With r2SCAN, we obtain for BeCu2GeSe4 in #121 a centroid of the phonon DOS of 189 cm-1, an equivalent Debye temperature for the first phonon frequency moment of 362 K, a maximum phonon gap width Δω_max of 148 cm-1, a zero-point energy of 35.1 meV/atom and a constant-volume specific heat capacity at 298 K of 0.349 kJ/(kg K). Calculations on CdCu2GeSe2S2 in #5 with r2SCAN yield a mean phonon frequency ⟨ω⟩ for Cu atoms of 113 cm-1, a mean phonon frequency ⟨ω⟩ for Cd atoms of 96 cm-1, a mean phonon frequency ⟨ω⟩ for Ge atoms of 196 cm-1, a mean phonon frequency ⟨ω⟩ for Se atoms of 156 cm-1 and a mean phonon frequency ⟨ω⟩ for S atoms of 266 cm-1. With r2SCAN, we obtain for Cu2F5 in #15 a mean phonon frequency ⟨ω⟩ for Cu atoms of 244 cm-1 and a mean phonon frequency ⟨ω⟩ for F atoms of 298 cm-1. With r2SCAN, we obtain for CuIrSiS4 in Imma a mean phonon frequency ⟨ω⟩ for Cu atoms of 131 cm-1, a mean phonon frequency ⟨ω⟩ for Ir atoms of 166 cm-1, a mean phonon frequency ⟨ω⟩ for Si atoms of 325 cm-1 and a mean phonon frequency ⟨ω⟩ for S atoms of 323 cm-1. Calculations on Ir3Ge7 in #229 with r2SCAN yield a mean phonon frequency ⟨ω⟩ for Ir atoms of 143 cm-1 and a mean phonon frequency ⟨ω⟩ for Ge atoms of 180 cm-1. Calculations on IrCr3N in #221 with r2SCAN yield a mean phonon frequency ⟨ω⟩ for Cr atoms of 223 cm-1, a mean phonon frequency ⟨ω⟩ for Ir atoms of 108 cm-1 and a mean phonon frequency ⟨ω⟩ for N atoms of 596 cm-1. Calculations on AgBa4Sb3O12 in #229 with r2SCAN yield a mean phonon frequency ⟨ω⟩ for Ag atoms of 130 cm-1, a mean phonon frequency ⟨ω⟩ for Ba atoms of 97 cm-1, a mean phonon frequency ⟨ω⟩ for Sb atoms of 224 cm-1 and a mean phonon frequency ⟨ω⟩ for O atoms of 360 cm-1. With r2SCAN, we obtain for ZrMg2O4 in #12 a mean phonon frequency ⟨ω⟩ for Mg atoms of 353 cm-1, a mean phonon frequency ⟨ω⟩ for Zr atoms of 216 cm-1 and a mean phonon frequency ⟨ω⟩ for O atoms of 441 cm-1. Calculations on CdHgS2 in #33 with r2SCAN+rVV10 yield a mean phonon frequency ⟨ω⟩ for Hg atoms of 56 cm-1, a mean phonon frequency ⟨ω⟩ for Cd atoms of 98 cm-1 and a mean phonon frequency ⟨ω⟩ for S atoms of 245 cm-1. Calculations on ZnCd3Se4 in #215 with r2SCAN+rVV10 yield a mean phonon frequency ⟨ω⟩ for Cd atoms of 101 cm-1, a mean phonon frequency ⟨ω⟩ for Zn atoms of 140 cm-1 and a mean phonon frequency ⟨ω⟩ for Se atoms of 152 cm-1. Calculations on RhMgBa3O6 in #167 with r2SCAN yield a mean phonon frequency ⟨ω⟩ for Ba atoms of 109 cm-1, a mean phonon frequency ⟨ω⟩ for Mg atoms of 272 cm-1, a mean phonon frequency ⟨ω⟩ for Rh atoms of 251 cm-1 and a mean phonon frequency ⟨ω⟩ for O atoms of 360 cm-1. With r2SCAN+U, we obtain for La3MoO6 in R-3 a mean phonon frequency ⟨ω⟩ for La atoms of 142 cm-1, a mean phonon frequency ⟨ω⟩ for Mo atoms of 210 cm-1 and a mean phonon frequency ⟨ω⟩ for O atoms of 354 cm-1. Calculations on Lu2MnSe4 in Fd-3m with r2SCAN+rVV10 yield a mean phonon frequency ⟨ω⟩ for Lu atoms of 101 cm-1, a mean phonon frequency ⟨ω⟩ for Mn atoms of 157 cm-1 and a mean phonon frequency ⟨ω⟩ for Se atoms of 145 cm-1. Calculations on ZnSr2S3 in #62 with r2SCAN yield a mean phonon frequency ⟨ω⟩ for Sr atoms of 113 cm-1, a mean phonon frequency ⟨ω⟩ for Zn atoms of 147 cm-1 and a mean phonon frequency ⟨ω⟩ for S atoms of 218 cm-1. With r2SCAN, we obtain for Co16Ta6Si7 G phase a mean phonon frequency ⟨ω⟩ for Ta atoms of 120 cm-1, a mean phonon frequency ⟨ω⟩ for Co atoms of 243 cm-1 and a mean phonon frequency ⟨ω⟩ for Si atoms of 361 cm-1. With r2SCAN+U, we obtain for perovskite MnTlF3 a mean phonon frequency ⟨ω⟩ for Tl atoms of 46 cm-1, a mean phonon frequency ⟨ω⟩ for Mn atoms of 204 cm-1 and a mean phonon frequency ⟨ω⟩ for F atoms of 212 cm-1.